compound; symmetry; case; theory; remark; result
chlorinated monoclinic HfO2(-111), with 2.3 terminal Cl and 6.9 bridging Cl per nm²; -; etch step *HfCl2 + HCl(g) → *HfCl2-Cl + H (on 1 O) (HCl splitting its H-Cl bond), at a site where one Hf atom starts bonded to O at 1.98, O at 2.03, O at 2.06, O at 2.17, O at 2.31, Cl at 2.42, Cl at 2.73 Å, 1.31 nm² cell; HSE06-D3(BJ)//r2SCAN+rVV10; "not checked against measurements; an adsorbed atom ends beneath the surface; includes the strain of a crowded layer; other bonds change too"; energy of the same dissociation (from the separated reactants to its lowest product found, which may be bonded otherwise than in the equation) 0.77 eV
isolated neutral He–Na diatomic system; -; lowest electronic state identified; scalar-relativistic r2SCAN; -; "energy of the next electron configuration found above the lowest (0.45 Å apart) 0.78 eV; energy of the next electron configuration found above the lowest (0.5 Å apart) 0.87 eV"
isolated neutral Ga–Ge diatomic system; -; lowest state found, E(AB) − E(A) − E(B); scalar-relativistic CCSD(T); not checked against measurements; "interaction energy (0.7 Å apart) 507.5 eV; interaction energy (0.8 Å apart) 297.3 eV; interaction energy (0.9 Å apart) 171.1 eV; interaction energy (1 Å apart) 102.2 eV; interaction energy (1.1 Å apart) 63.00 eV; interaction energy (1.2 Å apart) 39.66 eV"
amorphous In-Ga-Zn oxide (In:Ga:Zn = 2:1:1); -; "In atom (bonded to 6 O; 2.66 Å from the defect) at interstitial H (charge +1; as a hydroxyl; nearest metals Ga at 2.5 Å, In at 2.7 Å, In at 3.0 Å, In at 3.3 Å and Zn at 3.5 Å)"; LAK on r2SCAN geometries; "such values missed their lab check, which had only other elements; a learned potential made the glass"; quadrupole coupling C_Q of ¹¹⁵In 199 MHz
SiBCN glass (H atomic fraction 8%, model stoichiometry Si₂₈B₂₄N₅₄C₈H₁₀); -; one H2 molecule, at the bottleneck of a single glass model, ring made of 4 Si, 5 B and 9 N, centered 1.78 Å from the nearest atom of the undeformed glass, closest gas–glass pair H–H at 1.84 Å; transition-state theory on r2SCAN+rVV10; "not checked against measurements; the glass is a bond-switching model; for the intact gas, which may also react with the glass; uncertain by an order of magnitude or more; a real film may be far more permeable"; "log10 of the permeability in mol/(m s Pa) (that cell's, dilute gas, 25 °C) -15.5; log10 of the permeability in mol/(m s Pa) (that cell's, dilute gas, 200 °C) -14.4; log10 of the permeability in mol/(m s Pa) (that cell's, dilute gas, 400 °C) -13.9"
near-interface Si dangling bond (back bonds: 2 Si, 1 O) in SiO₂ on Si(001); -; 1.2 Å into the Si from interface 1, total charge 0, reaction: Si• + H2O → Si-OH + H; LC-ωPBE + transition-state theory with a kT/h prefactor; "one path at one site in one model; the released atom ends up bonded, not free; an end point may not be fully relaxed; more than one step, with one saddle converged; not checked against measurements"; "log10 of the zero-point-corrected reverse rate per second (at 125 °C) -3.0; log10 of the zero-point-corrected reverse rate per second (at 400 °C) 3.7"
polar Pca2₁ ZrO₂ containing Mg on 3.12% of cation sites together with compensating O-site vacancies on 1.56% of O sites; -; +1% biaxially strained (001) film, disorder represented by a single Zr₃₁MgO₆₃ SQS, concerted polarization flip along the tetragonal pathway; DFT (r2SCAN); not checked against measurements; "energy of the reversed state relative to the start, with the dopants left in place 7.7 meV per formula unit; spontaneous polarization (half the charge switched along c) 43.6 μC/cm²"
amorphous InGaZnO4 of low density (5.53 g/cm³); -; O atom (bonded to 1 In, 1 Ga and 2 Zn at 1.85 to 2.18 Å), defect-free, quenched sample 8; r2SCAN with semicore states; "such values missed their lab check; a learned potential made the glass"; quadrupole coupling C_Q of ¹⁷O 2.17 MHz
(2×1) reconstruction of clean Si(001); -; band of the bend of SiH bonded to three Si (2 modes per cell) at the reacting site after the step AsH3(g) → AsH2* + H* (at the two atoms of one dimer (bare Si and bare Si)), 2.4 nm² per periodic cell; r2SCAN+rVV10; "not checked against measurements; this method's intensities are noisy on Si and Ge, and weak ones by twofold or more; the product may have lower forms"; infrared intensity (per cell, field normal to the surface) 0.3 km/mol
methylated amorphous SiO2 (a model of SiOCH), with 2.8 Si-CH3 and 1.4 OH per nm²; -; MoOF4 adsorbed, 1.45 nm² cell; r2SCAN+rVV10; "one patch of a glass that a learned potential made; the slab may have a lower form"; "shortest distance from the molecule's Mo to the surface's O 2.45 Å; shortest distance from the molecule's F to the surface's H 1.89 Å; net Bader charge of the adsorbed molecule -0.07 e"
BF3 adsorbed on amorphous Al2O3 with 7.2 OH per nm²; -; coverage 0.90 per nm², intact; r2SCAN+rVV10; "one small patch, and a learned potential made the glass; the surface is metastable, as it has a lower form; a bond of the surface opens"; "shortest bond from adsorbate B to surface O 1.53 Å; shortest hydrogen bond (O-H···F, from the surface's H to the acceptor) 2.03 Å; largest change in B-F bond length on adsorption 0.107 Å"
5-layer stack of WSe2 in AbA BcB CbC BcB CbC stacking; -; stacking written from the bottom layer up, anion sites capitalized; rev-vdW-DF2; not checked against measurements; "lattice constant (fixed at the lone layer's) 3.299 Å; interlayer binding energy (per interface) 22.95 meV/Å²; electrostatic potential step (vacuum above minus below) -53.3 mV; out-of-plane 2D polarization (positive upward) -0.472 pC/m"
gas-phase reaction TaH4 → TaH3 + H; -; -; PBE0-D3(BJ); "not checked against measurements; spin-orbit coupling is treated only roughly"; "bond dissociation enthalpy at 298 K 292.2 kJ/mol; reaction entropy at 298 K and 1 bar 115 J/(mol K)"
clean Si(001)-(2×1) with a top layer of As; -; reaction Bi (adatom) + As (top layer) → Bi (top layer) + As (adatom) (an adatom's exchange into the top layer), in-plane supercell area 2.36 nm²; rev-vdW-DF2//r2SCAN+rVV10; not checked against measurements; "activation barrier 1.45 eV; reverse barrier 0.74 eV"
Se monovacancy in a freestanding 2H-phase MoSe₂ monolayer; -; -; hybrid DFT (HSE06); -; "most stable charge with Fermi level in mid gap 0.00 e; highest stable charge 0.00 e; lowest stable charge -1 e"
zinc blende Si₀.₅Ge₀.₅; -; Se on the Si site (Se_Si), alloy with ordered site occupancies, energetically preferred defect structure taken separately for each charge; DFT (r2SCAN); not checked against measurements; isotropic principal value of the elastic dipole (positive if it expands the crystal) (charge +1, Fermi level at the valence band top) 5.2 eV
RuO₄ on an initially clean TiO₂(101) surface, anatase polymorph; -; molecular adsorbate, areal density 0.86 nm⁻²; r2SCAN+rVV10; -; "net Bader charge on the adsorbate -0.05 e; vacuum level shift on adsorption -0.38 eV"
disilicon dinitride oxide; Cmc2₁; O–vacancy defect pair (O_N–V_Si), charge -2, spin 1/2, about C1 symmetry, nucleus: O with 2 Si at 1.63 to 1.67 Å, 2.63 Å from the atom with the most spin; hybrid DFT (HSE06); -; "isotropic ¹⁷O hyperfine coupling a -2.18 MHz; axial ¹⁷O hyperfine coupling b (A∥ = a + 2b) -2.08 MHz; quadrupole coupling eQVzz/h of ¹⁷O -5.95 MHz; field-gradient asymmetry η 0.12; net spin on the atom (in its Voronoi cell) 0.009 electrons; net p spin on the atom (in its PAW sphere) 0.008 electrons"
regular O atom near the interface of amorphous Al2O3 on ZnO(11-20); -; 5.3 Å into the amorphous Al2O3 from interface 1, total charge +1, reaction: O-H → H on another O, sought towards the channel's middle; r2SCAN + harmonic transition-state theory; "one path at one site in one model; may include a change elsewhere in the stack; only H's modes are counted; no tunnelling; not checked against measurements"; "kinetic isotope effect on the forward rate, hydrogen over deuterium (at 125 °C) 3.9; kinetic isotope effect on the forward rate, hydrogen over deuterium (at 400 °C) 2.5; kinetic isotope effect on the reverse rate, hydrogen over deuterium (at 125 °C) 3.8; kinetic isotope effect on the reverse rate, hydrogen over deuterium (at 400 °C) 2.4"
cubic diamond (carbon); -; substitutional Mg atom (Mg_C), ground-state configuration in each charge state; hybrid DFT (HSE06); -; "change in formation energy at a hydrostatic volume change of -1.5% (charge -1, Fermi level at the valence band top) 481 meV; change in formation energy at a hydrostatic volume change of +1.5% (charge -1, Fermi level at the valence band top) -474 meV; change in formation energy at -2% biaxial strain in the (001) plane in the most favourable orientation (charge -1, Fermi level at the valence band top) 913 meV; change in formation energy at +2% biaxial strain in the (001) plane in the most favourable orientation (charge -1, Fermi level at the valence band top) -1422 meV; change in formation energy at -1% strain under uniaxial stress along [110] in the most favourable orientation (charge -1, Fermi level at the valence band top) 177 meV; change in formation energy at +1% strain under uniaxial stress along [110] in the most favourable orientation (charge -1, Fermi level at the valence band top) -373 meV"
silicon carbide; P6₃mc; (0001) stacking fault (3,2), 4H polytype, Zhdanov symbol read towards the Si-terminated face, fault-fault separation of 53 Å; HSE06 on r2SCAN geometries; -; "theoretical band gap narrowing 0.208 eV; valence band edge relative to the perfect crystal's 0.004 eV; conduction band edge relative to the perfect crystal's -0.204 eV; theoretical band gap without the fault 3.139 eV"
Ga substituting for one Al atom at a depth of 4.7 Å in Al(111); -; -; rev-vdW-DF2; -; "height of Ga above the clean surface's top atoms -4.68 Å; displacement of Ga from the lattice site 0.02 Å; distance from Ga to the nearest Al 2.84 Å; Bader charge of Ga -0.68 e; largest displacement of a host atom 0.02 Å"
fcc-Ir(001)/N/fcc-Ir(001) with an interfacial N areal density of 6.8 nm⁻²; -; listed in order from bottom to top, close-packed rows aligned in plane; r2SCAN + Landauer transport; "this method missed its lab check on sharp joins of pure metals; an idealized interface"; "specific resistance 0.550 fΩ m²; mean electron reflection probability 52.6 %; Landauer conductance per area 0.9563 ×10¹⁵ S/m²"
bare W(110) surface; -; "reaction Hf(NMe2)4 → C8H23HfN4* + H* (by C-H scission; Hf(NMe2)4 = tetrakis(dimethylamido)hafnium) at a full inhibitor layer of 2,2,6,6-tetramethyl-3,5-heptanedione (enol) (bound by Hthd → C11H19O2* + ½ H2; 1.3 per nm²), in-plane cell area 1.48 nm²"; rev-vdW-DF2//r2SCAN+rVV10; "not checked against measurements; other bonds change too"; reaction energy (from the separated reactants to the adsorbed products) -0.43 eV
β-Si₃N₄ (0001) facet functionalized with NH₂ at 6.0/nm² and NH at 6.0/nm²; -; "Cl atom (in AlClH2N; bonded to Al; accepting an H bond from N) of the adsorbed product of the step N-AlMeCl* + NH3 → N-AlCl(NH2)* + CH4 (earlier: AlMe2Cl monomer binds at N-H and loses Me as CH4), surface concentration Γ = 0.67 nm⁻²"; PBEsol ΔSCF on r2SCAN+rVV10 geometries; "not checked against measurements; the product may have lower forms"; core-level Cl 2p3/2 binding-energy shift (relative to Cl bonded to Al in gaseous AlMe2Cl) -2.79 eV
Si₄O₅N₂ in the amorphous state; -; one NH3 molecule, at the migration bottleneck of one glass model, inside a ring with 6 Si, 1 N and 5 O members, centred 1.67 Å from the nearest atom before gas insertion, tightest contact 1.78 Å from guest H to host O; rev-vdW-DF2 on r2SCAN+rVV10 geometries; "not checked against measurements; a learned potential made the glass"; "barrier to permeation (highest point of the easiest path through the glass, relative to the free gas) 0.94 eV; barrier to diffusion (highest point of the easiest path through the glass, relative to the lowest site) 1.86 eV"
gas-phase reaction InMe2Br → InMe2 + Br; -; -; a collision-limit estimate on ωB97M(2)//PBE0-D3(BJ); not checked against measurements; "log10 of an upper bound on the high-pressure rate constant in s⁻¹ (200 °C) -24.3; log10 of an upper bound on the high-pressure rate constant in s⁻¹ (300 °C) -17.1; log10 of an upper bound on the high-pressure rate constant in s⁻¹ (400 °C) -12.0"
reaction iPr-amd* → CH3CH(CH3)NCCH3* + CH3CH(CH3)N* on Al-terminated θ-CuAl2(001); -; iPr-amd: N,N'-diisopropylacetamidinate; optB88-vdW//rev-vdW-DF2; not checked against measurements; reaction energy (each species adsorbed separately) -1.08 eV
C2H2 adsorbed on N/Ti-terminated TiN(100); -; -; optB88-vdW//rev-vdW-DF2; the same calculation in rev-vdW-DF2 missed its lab check on binding energies; "harmonic free energy of adsorption at 10 Pa (200 °C) 0.56 eV; harmonic free energy of adsorption at 10 Pa (300 °C) 0.81 eV; harmonic free energy of adsorption at 10 Pa (400 °C) 1.06 eV"
Pt9Cu3B5; P-62m; r2SCAN structure; HSE06 + Boltzmann transport with a constant mean free path; "the same calculation in r2SCAN missed its lab check; the mean Hall coefficient's sign depends on the scattering that is assumed; so anisotropic that a polycrystal's value can lie far from the mean"; "ordinary weak-field Hall coefficient at 295 K (negative if electron-like) (field along a) -7.48 ×10⁻¹⁰ m³/C; ordinary weak-field Hall coefficient at 295 K (negative if electron-like) (field along c) 9.48 ×10⁻¹⁰ m³/C; ordinary weak-field Hall coefficient at 295 K (negative if electron-like) (averaged over directions) -1.82 ×10⁻¹⁰ m³/C"
ruthenium; P6₃/mmc; bound vacancy–bromine pair, vacancy creation plus Br insertion from a Br₂ gas reservoir, Br–Ru coordination number 12; PBEsol on rescaled r2SCAN geometries; not checked against measurements; "solution energy (without zero-point energy) 3.61 eV; solution energy (with zero-point energy from r2SCAN) 3.61 eV"
loss of NH₃ from SnH₂(NH₃) to give SnH₂ in the gas phase; -; -; CCSD(T)//ωB97X-D3(BJ); not checked against measurements; bond dissociation energy at 0 K 0.78 eV